Calculated properties

## O6 Te1 W1 (space group P4mm)
DFT (PBE) results
remark: doubtful: it includes the strain energy of another functional's geometry
formation enthalpy: -1.4 eV per atom

## Ru2CoAg (space group Pmmm)
MACE-MPA-0 (machine-learned potential) results
formation enthalpy: 0.5 eV per atom

## PbSe (space group P63/mmc)
DFT (PBEsol) results
computed smallest valence-to-conduction band gap at the same k-point: 1.114 eV
measured: PbSe (rocksalt, Fm-3m): smallest direct gap = 0.29 eV (300 K)

## Mg3 P2 (space group P-3m1)
r2SCAN+D3(BJ) results
average electron effective mass: 0.34 m_0

## ordered Al0.5Ga0.5N (space group P3m1)
DFT (PBE) results
volume per atom: 11 Å³/atom

## Na2NiV2O7 (space group P1)
PBE+U results
maximum local spin moment: 1.790 μB

## Na1 Sn2 (space group Fd-3m)
SevenNet-0 (machine-learned potential) results
lowest zone-center optical phonon frequency (negative if imaginary): -53.82 cm-1

## Sc2Cr4Si5 (space group Ibam)
DFT (PBE) results
lattice constant a: 7.561 Å
lattice parameter b: 16.12 Å
c lattice constant: 4.895 Å